Computed values

AuHg$_3$O$_2$ [Pmma] by r2SCAN+rVV10 -> DOS within ~0.4 eV of E$_F$ 0.326 states/eV per atom